First-principles data

Compound; Case; Functional; Remark; Result
H-terminated Ru(0001) with one H atom in every fcc hollow; reaction Hf(NMe2)4 → Hf(NMe2)3* + NMe2* (Hf(NMe2)4 = tetrakis(dimethylamido)hafnium), 1.01 nm² cell; RPBE//r2SCAN+rVV10; not checked against measurements; E(adsorbed products) − E(separated reactants) 2.39 eV
hydroxylated monoclinic HfO2(-111) slab with a terminal OH density of 2.3 nm⁻² and a bridging OH density of 2.3 nm⁻²; "reaction O-H* + HfCl4 → O-HfCl3* + HCl at a full inhibitor layer of butanethiol (bound by BuSH + OH* → C4H9S* + H2O; 3.8 per nm²), 1.31 nm² cell"; r2SCAN+rVV10; "not checked against measurements; other bonds change too"; reaction energy including product desorption, relative to the separated reactants -0.15 eV
hydroxylated m-ZrO2(-111) surface (4.5 bridging OH/nm²); "HfCl4 adsorbed on a full inhibitor layer of acetic acid (bound by AcOH + OH* → C2H3O2* + H2O; 4.5 per nm²), 1.33 nm² cell, gas at 10 Pa"; transition-state theory on HSE06-D3(BJ)//r2SCAN+rVV10; "not checked against measurements; the adsorbed precursor has a lower state, perhaps behind a barrier; with estimated vibrations"; log10 of the fractional coverage of physisorbed or chemisorbed intact molecules in equilibrium with the gas at 250 °C, not counting reactions 0.0
clean (110) facet of Mo; "Mo(CO)6 adsorbed on a full inhibitor layer of 3-hexyne (bound by hexyne → C6H9* + ½ H2; 3.3 per nm²), 1.54 nm² cell, gas at 10 Pa"; transition-state theory on r2SCAN+rVV10; "not checked against measurements; with estimated vibrations"; log10 of the fractional coverage of physisorbed or chemisorbed intact molecules in equilibrium with the gas at 250 °C, not counting reactions -8.7
clean (111) facet of Cu; "bis(ethylcyclopentadienyl)ruthenium adsorbed on a full inhibitor layer of 1,2,4-triazole (bound by triazole → C2H2N3* + ½ H2; 5.4 per nm²), 1.48 nm² cell"; r2SCAN+rVV10; -; "nearest-neighbour distance from the molecule's H to inhibitor N 2.55 Å; z(Ru, precursor) − z(top heavy atom, undisturbed layer) 3.6 Å; net charge of the adsorbed molecule by Bader charge analysis 0.31 e"
dried amorphous SiO2, with strained, exposed Si and 1.4 free OH per nm²; "reaction [C6H5N]H* + Hf(NMe2)4 → [C6H5N]Hf(NMe2)3* + HNMe2 (Hf(NMe2)4 = tetrakis(dimethylamido)hafnium) at a full inhibitor layer of aniline (bound by aniline → C6H6N* + H*; 1.4 per nm²), 1.45 nm² cell, gas at 10 Pa"; transition-state theory on r2SCAN+rVV10; "not checked against measurements; a higher saddle may lie on the way; an unconfirmed saddle; one patch of a glass that a learned potential made; the slab has a lower form; with estimated vibrations"; "log10 of the site-normalized net reaction rate in s⁻¹ at 150 °C, with competing channels neglected -5.4; log10 of the site-normalized net reaction rate in s⁻¹ at 250 °C, with competing channels neglected -3.0; log10 of the site-normalized net reaction rate in s⁻¹ at 350 °C, with competing channels neglected -3.3"
model native oxide of W: a-WO3, 4.1 OH nm⁻²; "reaction O-H* + HfCl4 → O-HfCl3* + HCl at a full inhibitor layer of trimethoxy(propyl)silane (bound by Si(nPr)(OMe)3 + H* → SiC5H13O2* + CH4O; 2.0 per nm²), 1.46 nm² cell, gas at 10 Pa"; transition-state theory on optB88-vdW//r2SCAN+rVV10; "not checked against measurements; a higher saddle may lie on the way; an unconfirmed saddle; one patch of a glass that a learned potential made; with estimated vibrations"; "kB T² d ln k/dT for the reaction from the adsorbed state at 250 °C 1.32 eV; decadic logarithm of the rate coefficient in s⁻¹ for reaction out of the adsorbed state at 250 °C 0.4; log10(k_rev/s⁻¹) at 250 °C 4.5; log10 of the reaction probability per impingement at T = 250 °C -8.3"
clean TiN(100); "reaction Ru(EtCp)2 → C14H17Ru* + H* (by C-H scission, on the surface's metal atoms; Ru(EtCp)2 = bis(ethylcyclopentadienyl)ruthenium) at a full inhibitor layer of diethyl disulfide (bound by Et2S2 → 2 C2H5S*; 2.8 per nm²), less one molecule per cell,, 1.78 nm² cell, gas at 10 Pa"; transition-state theory on optB88-vdW//r2SCAN+rVV10; "not checked against measurements; with estimated vibrations"; "kB T² d ln k/dT for the reaction from the adsorbed state at 250 °C 1.95 eV; decadic logarithm of the rate coefficient in s⁻¹ for reaction out of the adsorbed state at 250 °C -5.3; log10 of the reaction probability per impingement at T = 250 °C -15.2"
bare W(110); "reaction Mo(MeCp)(CO)2(NO) → Mo(MeCp)(CO)2(NO)* (between the inhibitors; Mo(MeCp)(CO)2(NO) = dicarbonyl(methylcyclopentadienyl)(nitrosyl)molybdenum) at a full inhibitor layer of butanethiol (bound by BuSH → C4H9S* + ½ H2; 6.1 per nm²), less one molecule per cell,, 1.48 nm² cell, gas at 10 Pa"; transition-state theory on optB88-vdW//r2SCAN+rVV10; "not checked against measurements; from a constrained structure, not a true saddle; the reference layer relaxed to a lower form; the top may be a constrained point on the way into the layer; with estimated vibrations"; "log10 of the site-normalized net reaction rate in s⁻¹ at 150 °C, with competing channels neglected -11.7; log10 of the site-normalized net reaction rate in s⁻¹ at 250 °C, with competing channels neglected -9.9; log10 of the site-normalized net reaction rate in s⁻¹ at 350 °C, with competing channels neglected -8.6"
disordered RuO2 on Ru(0001) with an OH density of 3.8 nm⁻² (ruthenium native-oxide model); "reaction O-H* + Ru(tmm)(CO)3 → O-Ru(CO)3(tmm·H)* (Ru(tmm)(CO)3 = tricarbonyl(trimethylenemethane)ruthenium) at a full inhibitor layer of acetylacetone (enol) (bound by Hacac + OH* → C5H7O2* + H2O; 2.5 per nm²), less one molecule per cell,, 1.57 nm² cell"; optB88-vdW//r2SCAN+rVV10; "not checked against measurements; its electronic state is in doubt; one patch of a glass that a learned potential made"; E(adsorbed products) − E(separated reactants) -0.82 eV
clean (0001) facet of Co; "bis(ethylcyclopentadienyl)ruthenium adsorbed on a full inhibitor layer of trimethoxy(propyl)silane (bound by Si(nPr)(OMe)3 → SiC6H15O3* + ½ H2; 1.4 per nm²), 1.47 nm² cell"; r2SCAN+rVV10; "not checked against measurements; the inhibitors move aside, over an unknown barrier"; energy change on adsorption of the intact molecule (negative if bound) -0.93 eV
hydroxylated hexagonal La2O3(0001) slab with a surface OH concentration of 10.0 nm⁻²; "tricarbonyl(trimethylenemethane)ruthenium adsorbed on a full inhibitor layer of butanethiol (bound by BuSH + OH* → C4H9S* + H2O; 5.8 per nm²), less one molecule per cell,, 1.20 nm² cell"; transition-state theory on r2SCAN+rVV10; "not checked against measurements; the slab has a lower form; the surface has many forms, and lower ones may exist; with estimated vibrations"; "Arrhenius activation energy Ea,des for desorption of the intact molecule, T = 250 °C 0.52 eV; log10 of the frequency factor for molecular desorption in s⁻¹ at 250 °C 17.6; 150 °C rate constant for desorption as the intact molecule, as log10(k/s⁻¹) 11.4; 250 °C rate constant for desorption as the intact molecule, as log10(k/s⁻¹) 12.6"
bare C54-TiSi2(001); "MoCl5 adsorbed on a full inhibitor layer of bis(dimethylamino)dimethylsilane (bound by SiMe2(NMe2)2 → SiC4H12N* + C2H6N*; 1.3 per nm²), 1.57 nm² cell, gas at 10 Pa"; transition-state theory on optB88-vdW//r2SCAN+rVV10; "not checked against measurements; the inhibitors move aside, over an unknown barrier; the slab has a lower form; with estimated vibrations"; log10 of the fractional coverage of physisorbed or chemisorbed intact molecules in equilibrium with the gas at 400 °C, not counting reactions 0.0
amorphous WO3 with 4.1 OH per nm² (a model of tungsten's native oxide) versus amorphous Si3N4 with 4.3 NH2 and 4.3 NH per nm²; initial uptake of bis(acetylacetonato)dioxomolybdenum with no inhibitor, precursor at 10 Pa; transition-state theory on rev-vdW-DF2//r2SCAN+rVV10 (no better than guessing on published processes); "this method missed its lab check on sticking probabilities; first steps on ideal surfaces, not a film's selectivity; one patch of a glass that a learned potential made; the slab has a lower form; this approach missed its lab check on selectivity; uptake on Si3N4 may be too low; uptake on oxidised W is rough"; log10 of the uptake rate on oxidised W over that on Si3N4 at 150 °C -0.7
bare cubic TaN(100), distorted; "reaction Hf(NMe2)4 → C8H23HfN4* + H* (by C-H scission, on the surface's metal atoms; Hf(NMe2)4 = tetrakis(dimethylamido)hafnium) at a full inhibitor layer of (dimethylamino)trimethylsilane (bound by SiMe3(NMe2) → SiC5H14N* + ½ H2; 1.9 per nm²), less one molecule per cell,, 1.54 nm² cell"; rev-vdW-DF2//r2SCAN+rVV10; "not checked against measurements; its electronic state is in doubt; the ideal slab's distortion is peculiar to this cell"; "ETS relative to the separated reactants 0.14 eV; activation energy Ea referenced to the adsorbed state 1.21 eV; shift of the transition-state energy by the inhibitor, inhibited less uninhibited surface, each at its best site 2.98 eV"
amorphous Al2O3 with 7.2 OH/nm²; "reaction O-[C4H12NSi]* + Mo(NtBu)2(NMe2)2 → O-Mo(NtBu)2(NMe2)* + [C4H12NSi]NMe2 (Mo(NtBu)2(NMe2)2 = bis(tert-butylimido)bis(dimethylamido)molybdenum) at a full inhibitor layer of bis(dimethylamino)dimethylsilane (bound by SiMe2(NMe2)2 + H* → SiC4H12N* + C2H7N; 1.8 per nm²), less one molecule per cell,, 1.11 nm² cell, gas at 10 Pa"; transition-state theory on r2SCAN+rVV10; "not checked against measurements; an unconfirmed saddle; crowded by its periodic images; one patch of a glass that a learned potential made; other bonds change too; the slab has a lower form; with estimated vibrations"; "log10 of the site-normalized net reaction rate in s⁻¹ at 150 °C, with competing channels neglected -11.5; log10 of the site-normalized net reaction rate in s⁻¹ at 250 °C, with competing channels neglected -10.6; log10 of the site-normalized net reaction rate in s⁻¹ at 350 °C, with competing channels neglected -9.9"
Cu2O(100) with 5.6 bridging OH per nm² (a model of copper's native oxide), carrying the product of O-H* + Mo(NtBu)2(NMe2)2 → O-Mo(NtBu)2(NMe2)* + HNMe2; reaction Mo(NtBu)2(NMe2)* + H2 → MoH(NtBu)2* + HNMe2, 1.43 nm² cell; optB88-vdW//r2SCAN+rVV10; not checked against measurements; "E(adsorbed products) − E(separated reactants) 0.03 eV; reaction energy including product desorption, relative to the separated reactants 1.00 eV; product desorption energy 0.97 eV"
Si0.5Ge0.5(100) with Si–Ge dimers each carrying OH on the Si and H on the Ge, the OH alternating sides along the row; reaction Mo(CO)6 → Mo(CO)5* + CO, 1.22 nm² cell, gas at 10 Pa; transition-state theory on r2SCAN+rVV10; "this method missed its lab check on sticking probabilities; one random arrangement of the alloy"; "kB T² d ln k/dT for the reaction from the adsorbed state at 250 °C 1.28 eV; log10 of the first-order pre-exponential factor for reaction of the adsorbed species in s⁻¹ at 250 °C 12.7; decadic logarithm of the rate coefficient in s⁻¹ for reaction out of the adsorbed state at 250 °C 0.4; log10(k_rev/s⁻¹) at 250 °C 8.3; log10 of the reaction probability per impingement at T = 250 °C -11.7"
a-Si3N4 with an areal density of 4.3 per nm² for NH2 and 4.3 per nm² for NH; "MoCl5 adsorbed on a full inhibitor layer of phenol (bound by phenol → C6H5O* + H*; 1.7 per nm²), less one molecule per cell,, 1.16 nm² cell"; r2SCAN+rVV10; "its electronic state is in doubt; one patch of a glass that a learned potential made; the slab has a lower form"; "minimum Cl(molecule)–H(surface) distance 2.35 Å; minimum Mo(molecule)–N(surface) distance 2.33 Å; z(Mo, precursor) − z(top heavy atom, undisturbed layer) -2.4 Å; net charge of the adsorbed molecule by Bader charge analysis -0.40 e"
hydroxyl-covered wurtzite ZnO(0001) (bridging OH coverage 5.6 nm⁻²); "bis(ethylcyclopentadienyl)ruthenium adsorbed on a full inhibitor layer of aniline (bound by aniline + OH* → C6H6N* + H2O; 4.9 per nm²), less one molecule per cell,, 1.44 nm² cell"; r2SCAN+rVV10; the polar slab has an unscreened field; "nearest-neighbour distance from the molecule's H to inhibitor C 2.55 Å; z(Ru, precursor) − z(top heavy atom, undisturbed layer) 2.0 Å; net charge of the adsorbed molecule by Bader charge analysis -0.01 e"
NH2/H-terminated Si(100)-(2×1) (one of each per dimer, all NH2 on the same side of the dimer row); reaction N-H* + RuCp2 → N-Ru(C5H5)* + CpH (RuCp2 = bis(cyclopentadienyl)ruthenium), 1.18 nm² cell; r2SCAN+rVV10; not checked against measurements; "E(adsorbed products) − E(separated reactants) 1.05 eV; reaction energy including product desorption, relative to the separated reactants 2.58 eV; reaction energy from the separated reactants to the separated products, with the surface annealed 1.61 eV; product desorption energy 1.53 eV"
amorphous MoO3 with 4.1 OH per nm² (a model of molybdenum's native oxide), carrying the product of MoOCl4 → MoOCl3* + Cl*; H2 adsorbed, 1.46 nm² cell; transition-state theory on ωB97M-V//r2SCAN+rVV10; "not checked against measurements; one patch of a glass that a learned potential made; the precursor's own reaction is doubtful"; "150 °C rate constant for desorption as the intact molecule, as log10(k/s⁻¹) 12.0; 250 °C rate constant for desorption as the intact molecule, as log10(k/s⁻¹) 11.9; 350 °C rate constant for desorption as the intact molecule, as log10(k/s⁻¹) 11.7; 450 °C rate constant for desorption as the intact molecule, as log10(k/s⁻¹) 11.7"
clean TiC(100); Mo(CO)6 adsorbed, 1.21 nm² cell, gas at 10 Pa; transition-state theory on r2SCAN+rVV10; not checked against measurements; log10 of the fractional coverage of physisorbed or chemisorbed intact molecules in equilibrium with the gas at 250 °C, not counting reactions -2.0
clean (111) facet of Pt; (ethylcyclopentadienyl)(pyrrolyl)ruthenium adsorbed, 1.07 nm² cell; RPBE//r2SCAN+rVV10; "not checked against measurements; a lower, reacted state exists; its electronic state is in doubt"; energy change on adsorption of the intact molecule (negative if bound) -0.19 eV